[r2SCAN] melt-quenched amorphous InGaZnO4 (quench rate 270 K/ps), O atom (bonded to 1 In, 1 Ga and 1 Zn; to 1 In, 2 Ga and 1 Zn without the defect; 1.43 Å from the defect) at an O vacancy (charge +2; the missing O was bonded to 1 In and 2 Ga; nearest metals Ga at 2.1 Å, In at 2.2 Å, Ga at 2.4 Å, Zn at 3.0 Å and Ga at 3.0 Å) (remark: such values missed their lab check; a learned potential made the glass; includes a lasting rearrangement of the glass): quadrupole coupling C_Q of ¹⁷O = 4.60 MHz, field-gradient asymmetry η = 0.63